Compound  Symmetry  System  Theory  Remark  Result
Fe2Sr2OS2F2  I4/mmm, tetragonal  Vac_{S}^0, 36-atom cell  PBEsol  -  density of states within about 0.4 eV of the Fermi level 0.381 states/eV per atom; spin polarisation near the Fermi level -48.79 %; largest spin moment on one atom 3.135 μB
Sc2PAs  R-3m  -  AM05  -  density of states within about 0.4 eV of the Fermi level 0.153 states/eV per atom
MoTaN  P4/nmm, tetragonal  Cl_{N}, 1 in 8  r2SCAN+D3(BJ)+SOC  -  density of states within about 0.4 eV of the Fermi level 0.308 states/eV per atom
D022 niobium trialuminide  I4/mmm, tetragonal  In_{Nb}, 20% In  r2SCAN+D3(BJ)-ATM  -  density of states within about 0.4 eV of the Fermi level 0.389 states/eV per atom
ZnPd9Ta2  P4/mmm, tetragonal  -  r2SCAN+SOC  -  density of states within about 0.4 eV of the Fermi level 0.392 states/eV per atom
Y5Co2Si  Fmmm  Zn substituting for Co (site 1 of 2), 1 in 8  MS-B86bl  -  density of states within about 0.4 eV of the Fermi level 0.970 states/eV per atom
PtTe  R-3m  V substituting for Pt, 1 in 14  r2SCAN+rVV10  -  density of states within about 0.4 eV of the Fermi level 0.459 states/eV per atom
Ni5Si2  P2/m, monoclinic  Pt_{Ni} (11-fold site), 1 in 20  r2SCAN-L  -  density of states within about 0.4 eV of the Fermi level 0.601 states/eV per atom
Fe4VTa  F-43m, cubic  Ta_{V}^0, 24-atom cell  r2SCAN  -  density of states within about 0.4 eV of the Fermi level 0.744 states/eV per atom; spin polarisation near the Fermi level 30.49 %; net spin moment of the cell 36.12 μB; largest spin moment on one atom 2.355 μB
Ti2Hf2GeSi7  C2, monoclinic  Vac_{Si}^0 (next to 1 Ge, 3 Hf, 4 Si and 2 Ti), 24-atom cell  TM  -  density of states within about 0.4 eV of the Fermi level 0.465 states/eV per atom
B2 cobalt aluminide  -  Hf_{Al}, 6.25% Hf  HSE06  -  density of states within about 0.4 eV of the Fermi level 0.342 states/eV per atom
V2Nb3CN4  P3m1, trigonal  Bi_{Nb} (site 1 of 3), 1 in 12  HSE06  doubtful: the cell may not be fully relaxed  density of states within about 0.4 eV of the Fermi level 0.258 states/eV per atom